r²SCAN predicts that S substituting for Al at the coincidence interface of Al3Sc(111) with Si-terminated 3C-SiC(111) (solute on an Al site 3.6 Å from the interface, one per 1.16 nm², 4:13 cell match, 13.9° rotation, SiC strain 4.1% and 4.1%) (remark: not checked against measurements; an idealized interface, with no sites tried inside the SiC) has an impurity segregation energy with respect to a substitutional lattice site in bulk Al3Sc (negative if bound) of -0.40 eV.

r²SCAN gives chlorine substituted for aluminum at the coincidence-site-lattice (CSL) interface of Al3Sc(111) and Ru(0001) (replacing one Al atom 3.3 Å from the interface, one solute per 0.87 nm², 3:13 commensurate surface cells, twist angle 16.1°, in-plane strains of 2.7% and 2.7% in Ru) (remark: not checked against measurements; an idealized interface, with no sites tried inside the Ru; the two sides sheared, so it depends on the coverage) an impurity segregation energy with respect to a substitutional lattice site in bulk Al3Sc (negative if bound) of -0.76 eV.

r²SCAN predicts that Ti on the Sc sublattice at the Σ5 (310)[001] symmetric tilt GB of Cu3Au-type Al3Sc (replacing Sc at the most compressed boundary site, coverage of one solute atom per 1.06 nm²) (remark: not checked against measurements) has an impurity segregation energy with respect to a substitutional lattice site in bulk Al3Sc (negative if bound) of 0.02 eV.

RPBE gives Co_Al at the Al3Sc(111)/α-quartz SiO2(0001) coincidence interface with O-terminated SiO2 (solute coverage 1 atom per 0.87 nm², 3:4 coincidence cell, 30° rotation, SiO2 strained 1.7% and 1.7%) (remark: not checked against measurements; an idealized interface, with no sites tried inside the SiO2; the partner has distorted; a lower structure may exist; the solute relaxes over 1 Å off that site) a min E_seg vs. substitutional solute in bulk Al3Sc (E_seg < 0: segregation favored) of -1.15 eV.

r²SCAN predicts that Cl substituting for Al at the coincidence interface of Al3Sc(111) with Ti-terminated TiN(111) (substituting for Al 3.6 Å from the interface plane, one solute atom per 0.87 nm², matched at 1:4 surface cells, rotated by 0°, TiN strained by -3.4% and -3.4%) (remark: not checked against measurements; an idealized interface, with no sites tried inside the TiN) has an impurity segregation energy with respect to a substitutional lattice site in bulk Al3Sc (negative if bound) of -0.22 eV.

r²SCAN predicts that Cl_Sc substitutional defect at the coincidence-site interface of Al3Sc(111) and N-terminated WC-structured TaN(0001) (substituting at the most open Sc lattice site, areal density one solute per 0.87 nm², 1:4 cell matching, rotation angle 0°, TaN in-plane strains of -1.6% and -1.6%) (remark: not checked against measurements; an idealized interface, with no sites tried inside the TaN) has an impurity segregation energy with respect to a substitutional lattice site in bulk Al3Sc (negative if bound) of -1.20 eV.

r2SCAN+rVV10 gives Si substituting for Sc at the coincidence interface of Al3Sc(111) with two sheets of graphene (substituting on the most open Sc site, one solute atom per 0.87 nm², matched at 3:16 surface cells, rotated by 30°, graphene strained by 1.8% and 1.8%) (remark: not checked against measurements; an idealized interface, with no sites tried inside the graphene; the solute relaxes over 1 Å off that site) an impurity segregation energy with respect to a substitutional lattice site in bulk Al3Sc (negative if bound) of -1.26 eV.

r²SCAN predicts that S substituting for Al at the metastable form of the coincidence interface of Al3Sc(111) with N-terminated wurtzite AlN(000-1) (solute on an Al site 2.9 Å from the interface, one per 1.16 nm², 4:13 cell match, 13.9° rotation, AlN strain 3.2% and 3.2%) (remark: not checked against measurements; an idealized interface, with no sites tried inside the AlN; the clean interface may be only metastable; the solute relaxes over 1 Å off that site) has an impurity segregation energy with respect to a substitutional lattice site in bulk Al3Sc (negative if bound) of -1.90 eV.